First-principles data

When an O vacancy holding one H (charge 0; as H on metal; the missing O was bonded to 2 In, 1 Ga and 1 Zn; nearest metals Zn at 1.6 Å, In at 2.1 Å, In at 2.7 Å, Ga at 3.2 Å and Zn at 3.5 Å) in amorphous InGaZnO4 of low density (5.53 g/cm³) is calculated with HSE06 (remark: not checked against measurements; a learned potential made the glass), the energy relative to the mean of the two neighbouring charge states (positive if this form is never stable) is 1.22 eV.